Computed values

* a Si dangling bond (backed by three O) with added Br near the interface of SiO2 on Si0.75Ge0.25(001) strained to Si, 3.6 Å into the amorphous SiO2 from interface 2: HSE06 (remark: one site in one model; the site was built around H, so may be tight; a lower structure may be missing; not checked against measurements) ΔE(passivation) with Br2 molecules as the source or sink of atoms, for ε_F at midgap in Si0.75Ge0.25 (negative values exothermic) -3.06 eV, ΔE_r of passivation by HBr releasing 1/2 H2 (ΔE_r < 0 exothermic), E_F = midgap of Si0.75Ge0.25 -2.51 eV
* amorphous In-Ga-Zn-O (In:Ga:Zn = 2:1:1), O vacancy with one H 2.4 Å away (charge 0; as H on metal; the missing O was bonded to 1 In and 2 Ga; the metals nearest to the vacant site are In at 1.8 Å, In at 2.4 Å, Ga at 2.6 Å, Zn at 3.0 Å and Ga at 3.5 Å): r2SCAN (remark: not checked against measurements; a learned potential made the glass; this form is never the stable one in HSE06) overall ESR hyperfine broadening from In, Ga and H nuclei (standard deviation σ) 574.9 mT, overall ESR hyperfine broadening from In, Ga and H nuclei (standard deviation σ, single dominant nucleus excluded) 4.6 mT, participation ratio (PR) of the spin density as a fraction of a roughly 170-atom cell 0.026
* gaseous CuF(NH2), name: amidofluorocopper: G0W0@ωB97X-D3(BJ)//ωB97X-D3(BJ) (remark: not checked against measurements) ionisation energy of occupied level 13, counted from the highest, degenerate levels grouped 13.4 eV, ionisation energy of occupied level 14, counted from the highest, degenerate levels grouped 13.4 eV, ionisation energy of occupied level 15, counted from the highest, degenerate levels grouped 13.5 eV, ionisation energy of occupied level 16, counted from the highest, degenerate levels grouped 14.1 eV, ionisation energy of occupied level 17, counted from the highest, degenerate levels grouped 16.0 eV, ionisation energy of occupied level 18, counted from the highest, degenerate levels grouped 17.8 eV
* bare β-Si3N4(10-10), surface N atom (bonded to 3 Si; 2.0 Å below the adsorbate-free surface's top heavy atom; N-Si 1.74 to 1.76 Å) beside intact adsorbed aniline, coverage 0.76 per nm²: r2SCAN ΔSCF on r2SCAN+rVV10 geometries (remark: its lab check passed, but had no case like this; at best metastable, as a reacted form is lower; a bond of the surface opens) N 1s binding energy (referenced to the vacuum level of the adsorbate-free surface, calibrated to one measured line) 403.00 eV, N 1s BE shift from the substrate signal -0.52 eV, initial-state component of the N 1s binding energy shift with respect to the substrate line -0.41 eV, final-state (screening) contribution to the N 1s binding energy shift from the substrate line -0.11 eV
* Si(111) with adsorbed H covering the rest of the surface, band of the symmetric Si-H stretch of SiH3 bonded to Si (2 modes per cell) at the reacting site after the step Si2H6(g) → SiH3* + SiH3* (at two neighbouring top atoms (bare Si and bare Si)), lateral cell size 1.2 nm²: r2SCAN+rVV10 (remark: the product may have lower forms) mean length of the bonds involved in the stretch 1.485 Å, Cartesian interatomic force constant along the bond 16.6 eV/Å²
* N on O's site near the interface of amorphous Al2O3 on bixbyite In2O3(001), 7.2 Å into the bixbyite In2O3 from interface 1: r2SCAN (remark: one site in one model; the defect moves or rebonds away from this site; an unsure charge correction; the same calculation in HSE06 missed its lab check) E(+4/+2) − E_V in bixbyite In2O3 0.55 eV
* COOH adsorbed on Rh(100): r2SCAN+rVV10//rev-vdW-DF2 (remark: the same calculation in rev-vdW-DF2 missed its lab check) formation energy referenced to gas-phase H2O, CH4 and H2 0.92 eV
* HfSSe (Se/Hf/S, bottom to top) atop monolayer ZrS2, AbC CaB stacking, sites labeled bottom to top, uppercase for anions and lowercase for cations, strained to the same lattice parameter: LDA (remark: not checked against measurements) ΔE_stack vs. AbC AbC 80.11 meV per unit cell, interlayer gap Δz between the interfacial atomic planes 3.415 Å, electrostatic potential difference (vacuum above minus vacuum below) 151.8 mV
* hydroxylated (-111) surface of monoclinic HfO2 with 2.3 terminal OH/nm² and 2.3 bridging OH/nm², band of the bend of OH bonded to two Hf (the 4th highest in wavenumber of 4 such; one mode per cell) at the reacting site after the step O-H* + Si(nPr)Cl3 → O-Si(nPr)Cl2* + HCl, lateral cell size 1.3 nm²: rev-vdW-DF2 (remark: not checked against measurements; the product may have lower forms) IR intensity per cell with the field normal to the surface 0.2 km/mol
* SiI2OCH3 adsorbed on Si-terminated NbSi2(10-12) precovered with 11.7 O per nm², 1.53 nm² cell: rev-vdW-DF2 (remark: the surface itself rearranges; the layer rearranges into a lower form than its reference; may include a further rebuilding of the surface) d_O–Si of the adsorbed species 1.78 Å, d_max(Si-I) within the adsorbate 2.69 Å
* Cu (Fm-3m), periodically ordered alloy containing 1 Pt_Cu per 16 Cu lattice sites, neutral Im-3m Cu15Pt cell, [110] uniaxial tensile loading, all other stresses relaxed to zero: PBEsol (remark: not checked against measurements; earlier instabilities weren't tested) ideal tensile strength σ_ideal at the first Cauchy stress maximum 5.75 GPa, engineering strain corresponding to the ideal tensile strength 7.5 %
* reaction Ir(EtCp)(chd)(g) + 3/2 O3(g) → Ir(s) + cyclo[C(CHCH3)CHCHCHCH](g) + C6H6(g) + 3/2 O2(g) + 3/2 H2O(g), chd: 1,3-cyclohexadiene: r2SCAN+rVV10//rev-vdW-DF2 (remark: this method missed its lab check, putting depositions too far uphill) electronic reaction energy ΔE_r -5.72 eV, ΔG_rxn (200 °C, each gas at 1 bar) -7.75 eV, ΔG_rxn (300 °C, each gas at 1 bar) -8.15 eV, ΔG_rxn (400 °C, each gas at 1 bar) -8.55 eV
* Si–Si scission by NH2O⁻(aq) at SiHF-Si in a Si(100) cluster model (edge site, H-terminated Si10 cage), extra explicit waters: 3, etchant: 1 M, mechanism: associative: PBE0-D3(BJ)/SMD//B3LYP-D4 (remark: this method missed its lab check; no saddle was found, so a constrained structure stands in for it) relative Gibbs energy of TS1 (Si-O formation, 25 °C, separated reactants taken as zero) 27.4 kJ mol⁻¹
* baddeleyite (ZrO2), V_{O}–Cl_{O} pair, charge 0, spin 1/2, on the O site with 3 Zr at a mean 2.09 Å and the O site with 3 Zr at a mean 2.09 Å, about C1 symmetry, nucleus: Zr with 5 O at 2.11 to 2.34 Å and 1 Cl at 2.42 Å, with the most spin: DD-PBE0 on HSE06 geometries (remark: not checked against measurements) ⁹¹Zr quadrupole coupling constant C_Q -39.7 MHz
* SiC (F-43m), compression ∥ [100], all other σ_ij = 0: PBEsol σ_true (compression positive) at compressive strain ε = 0.8% 2.49 GPa, σ_true (compression positive) at compressive strain ε = 2% 6.11 GPa, σ_true (compression positive) at compressive strain ε = 4% 11.7 GPa, σ_true (compression positive) at compressive strain ε = 6% 16.7 GPa, σ_true (compression positive) at compressive strain ε = 8% 21.2 GPa, σ_true (compression positive) at compressive strain ε = 10% 25.1 GPa
* HfSiO4 (I41/amd), Si on Hf's site next to a vacancy of O, charge -2: r2SCAN (remark: such values missed their lab check) initial-state O 1s ΔBE referenced to the defect-free host (1 atom, distance to defect center 2.3 Å, algebraic minimum over 2 nonequivalent sites at that distance) -1.26 eV, O 1s BE shift vs. defect-free bulk in the initial-state approximation (single atom 2.3 Å from the defect centre, higher-valued of 2 environments at this distance) -0.38 eV, initial-state O 1s core-level shift ΔE_B with respect to the perfect crystal for the atom at 2.5 Å from the defect centre -1.18 eV, initial-state O 1s core-level shift ΔE_B with respect to the perfect crystal for the atom at 2.6 Å from the defect centre -1.64 eV, initial-state O 1s core-level shift ΔE_B with respect to the perfect crystal for the atom at 2.7 Å from the defect centre -1.49 eV, initial-state O 1s core-level shift ΔE_B with respect to the perfect crystal for the atom at 2.9 Å from the defect centre -0.37 eV
* As2Se3 (C2/m), point defect Au_{i}: DD-RSH-CAM d_NN(Au–Se) at q = +1 2.43 Å, d_NN(Au–Se) at q = -1 2.47 Å
* non-crystalline In-Zn oxide of metal composition In:Zn = 2:1, O atom (bonded to 3 In; 2.56 Å from the defect) at an O vacancy with one H 3.1 Å away (charge -1; as H on metal; the missing O was bonded to 3 In; the metals nearest to the vacant site are In at 1.5 Å, In at 2.1 Å, In at 2.4 Å, Zn at 2.4 Å and In at 3.6 Å): r2SCAN (remark: not checked against measurements; a learned potential made the glass; it may ionize in a larger cell; metals trap two of the electrons, and in HSE06 such forms are almost never as stable as charge +1; includes a lasting rearrangement of the glass; without the cell's charged background, about 0.2 eV higher per unit of positive charge; with the core hole its sign may differ) initial-state oxygen 1s core-electron binding energy minus its mean value in the film without defects -0.50 eV, O 1s BE shift (initial state only, same atom, defective minus pristine) -0.34 eV
* amorphous SiO2 with 4.1 OH per nm², band of the bend of OH bonded to Si (the lower in wavenumber of 2 such; 2 modes per cell) at the reacting site after the step O-H* + SiMe3(OEt) → O-SiMe2(OEt)* + CH4, 1.5 nm² cell: r2SCAN+rVV10 (remark: such values missed their lab check in r2SCAN+rVV10; one small patch, and a learned potential made the glass; the product may have lower forms) harmonic wavenumber of the lowest mode in the band 1067 cm^-1, maximum harmonic wavenumber among the band's modes 1081 cm^-1, ω_harm for an E-field along the surface normal 1070 cm^-1, band position (harmonic, electric vector parallel to the surface) 1079 cm^-1
* CdPt2Ca2 (Immm), single-crystalline, specularity parameter p = 0, average over crystal orientations: r2SCAN + SOC + a Boltzmann size-effect model (remark: not checked against measurements; its bulk resistivity comes from a calculation that missed its lab check) thin-film resistivity at 295 K and 5 nm thickness 29.2 μΩ cm, thin-film resistivity at 295 K and 10 nm thickness 21.2 μΩ cm, thin-film resistivity at 295 K and 20 nm thickness 16.9 μΩ cm, thin-film resistivity at 295 K and 50 nm thickness 14.2 μΩ cm
* EtOH adsorbed on bare tetragonal SrTiO3(001), TiO2-ended, molecular adsorption, coverage 0.83 nm⁻²: rev-vdW-DF2//r2SCAN+rVV10 (remark: the real surface's reconstruction is left out) ΔE_ads (negative means binding) -1.07 eV
* Nb substituted at the Ru position in non-crystalline Ru50Zr50, unweighted average over sites: PBEsol on r2SCAN geometries (remark: not checked against measurements; a learned potential made the glass; sites were chosen for an easy hop of the host's atom) migration barrier into a neighboring Ru vacancy 1.18 eV
* isolated slab with 6 metal-atom layers built from bulk P21/c Hf0.5Zr0.5O2 in the (-111) orientation, Hf/Zr alternating planes, non-passivated, 2 Dy_Hf and 1 V_O in each 44 Å² cell, dopants placed in the second cation layer: PBEsol on r2SCAN+rVV10 geometries (remark: the same calculation in r2SCAN+rVV10 missed its lab check; includes a move of the O vacancy to the surface) segregation energy per Dy atom from the film center, negative if favored -0.486 eV per Dy
* alpha-Al2O3 (R-3c), point defect C_{Al}, spin-polarized, total moment 2 μB at charge state +3 and 1 μB at charge state +2: HISS (remark: such barriers missed their lab check, and real ones can be far lower) classical hole capture barrier at charge +2 from the configuration coordinate diagram 0.11 eV, ΔE_b for h⁺ capture (Marcus), initial charge state +2 0.11 eV
* the aqueous cleavage of the Si-Si bond of SiF3-SiF3 (a cluster model of silicon) by HF, 3 further explicit waters, etchant at 1 mol/L, associative path: r2SCAN-D4/SMD//B3LYP-D4 (remark: this method missed its lab check) Gibbs free energy of association of the separated reactants into the reactant complex at 25 °C -5.6 kJ mol⁻¹, first transition-state free energy with respect to infinitely separated reactants (silicon–fluorine bond formation and hydrogen transfer, 25 °C) -3.6 kJ mol⁻¹, Gibbs free energy at 25 °C of adduct intermediate Int1 referenced to the infinitely separated reactants -36.1 kJ mol⁻¹, G_rel of intermediate 2 after bond scission and attachment of a new group to the center (25 °C, reference: separated reactants) 19.2 kJ mol⁻¹, ΔG of the product complex vs. separated reactants (25 °C) -137.4 kJ mol⁻¹
* hydrogen interstitial (H_i) in amorphous In-Si oxide with In:Si = 14:1, defect charge -1, three In–H bonds of 1.87, 2.08 and 2.44 Å, nearest O at 2.30 Å from H: r2SCAN (remark: a learned potential made the glass; this method's wavenumbers just missed their lab check) maximum harmonic vibrational wavenumber of H 1478 cm^-1, Bader charge on H -0.48 e
* Si2N2O (Cmc21), N on O's site, net spin 1 μB at charge 0 and 0 μB at charge -1: HSE06 (remark: such barriers missed their lab check, and real ones can be far lower) ΔE_b for h⁺ capture (Marcus), initial charge state -1 0.24 eV
* fluorine-containing Σ = 13 (510)[001] symmetrical tilt boundary in body-centred cubic W, number of solute atoms per unit GB area = 1.3 nm⁻²: r2SCAN (remark: this method missed its lab check) segregation energy at the most stable site, relative to the most stable site in bulk W (negative = bound) -3.70 eV
* amorphous In-Zn oxide (In:Zn = 5:1), O atom (bonded to 4 In; 3.64 Å from the defect) at an O vacancy with one H 3.4 Å away (charge -1; as H on metal; the missing O was bonded to 3 In and 1 Zn; the metals nearest to the vacant site are In at 1.7 Å, In at 2.0 Å, In at 2.4 Å, In at 2.5 Å and Zn at 3.7 Å): LAK on r2SCAN geometries (remark: such values missed their lab check; a learned potential made the glass; the structure isn't a minimum in HSE06; it may ionize in a larger cell; metals trap two of the electrons, and in HSE06 such forms are almost never as stable as charge +1) electric quadrupole coupling constant C_Q of the O-17 nucleus -1.78 MHz
* the reaction IrF6* → IrF5* + F* on Al/Ir-terminated IrAl(110) precovered with 3.9 Al per nm², 1.02 nm² cell: optB88-vdW//rev-vdW-DF2 (remark: the same calculation in rev-vdW-DF2 missed its lab check on clean surfaces' barriers; an adsorbed state may be short-lived; it may split as it lands; only an estimate, as no saddle converged; the top lies below the separated reactants or products) transition-state energy relative to the adsorbed reactant -0.10 eV
* non-crystalline In-Zn oxide of metal composition In:Zn = 1:5, O atom (bonded to 4 Zn at 1.93 to 1.99 Å), defect-free quenched configuration #5: r2SCAN with semicore states (remark: such values missed their lab check; a learned potential made the glass) electric quadrupole coupling constant C_Q of the O-17 nucleus -2.26 MHz
* Y,Mo-codoped polar orthorhombic ZrO2 (Pca2₁) with 6.25% Y and 3.12% Mo on the cation sites, σ = 0, Zr29Y2MoO64 SQS (one configuration), homogeneous P reversal through Pbcm, O anions traversing the metal planes: r2SCAN+rVV10 (remark: not checked against measurements) energy barrier for polarization reversal 126.1 meV per formula unit, energy of the polarization-reversed state with respect to the starting state, for a fixed dopant arrangement 1.5 meV per formula unit, c-axis spontaneous polarization, half the polarization change on switching 66.8 μC cm⁻²